With DFT (r2SCAN), we obtain for orthorhombic La₃Au₄Sn₄ (space group Immm) a magnetic moment per atom of 0.00 μB per atom. With DFT (PBE), we obtain for tetragonal La₂MgFeO₆ (space group I4/m) a magnetic moment per atom of 0.20 μB per atom.